| Crystal | Case | Theory | Remark | Result |
|---|---|---|---|---|
| amorphous SiO2 surface bearing 4.1 OH groups per nm² | reaction [C6H5N]H* + MoO2Cl2 → [C6H5N]MoO2Cl* + HCl at a full inhibitor layer of aniline (bound by aniline + OH* → C6H6N* + H2O; 3.4 per nm²), slab cell with a surface area of 1.45 nm² | rev-vdW-DF2//r²SCAN+rVV10 | not checked against measurements; one patch of a glass that a learned potential made; the slab has a lower form | energy of the transition state with respect to the separated reactants 1.23 eV; activation energy from the adsorbed state 1.73 eV; reaction energy to the adsorbed products, relative to the separated reactants 0.89 eV; reaction energy between isolated reactants and isolated products 0.76 eV |
| zinc-blende boron nitride | As_N | r²SCAN with HSE06 band edges | the host's gap may be too narrow | (+1/+2) charge transition level above the VBM 0.33 eV; (+1/+2) charge transition level below the CBM 5.46 eV; (0/+1) charge transition level above the VBM 1.08 eV; (0/+1) charge transition level below the CBM 4.71 eV |
| clean (0001) facet of Ru | (tert-butylimido)tris(dimethylamido)tantalum adsorbed, slab cell with a surface area of 1.01 nm² | rev-vdW-DF2//r²SCAN+rVV10 | this method missed its lab check on desorption; crowded by its periodic images | adsorption energy of the intact molecule, negative when bound -3.28 eV |
| unsupported (100) nanosheet comprising 6 cationic layers of orthorhombic Pca21-Hf0.5Zr0.5O2 | polarization along c, alternating Hf/Zr cation planes, biaxially strained by +1.5%, bare surfaces | r²SCAN+rVV10 | this method missed its lab check; it may have no barrier to the lower form; only metastable | Δd_1,2/d_bulk (cation layers counted from the positive-polarization face) 1.2 %; Δd_2,3/d_bulk (cation layers counted from the positive-polarization face) 1.0 %; Δd_3,4/d_bulk (cation layers counted from the positive-polarization face) 0.7 %; Δd_4,5/d_bulk (cation layers counted from the positive-polarization face) 1.0 %; Δd_5,6/d_bulk (cation layers counted from the positive-polarization face) 1.4 % |